Calculated properties

Compound; System; Method; Remark; Lowest principal value of the saddle's elastic dipole less the ground state's orientation average (positive if it expands the crystal) [eV]; Middle principal value of the saddle's elastic dipole less the ground state's orientation average (positive if it expands the crystal) [eV]; Highest principal value of the saddle's elastic dipole less the ground state's orientation average (positive if it expands the crystal) [eV]
4H-silicon carbide; migration of the Fe interstitial, path: the lowest for long-range travel within one plane, charge +2; PBEsol; "a change of spin could lower the barrier; a rival form or path lies close; the supercell may bias an open shell's anisotropy; not checked against measurements"; 3.0; 12.9; 22.7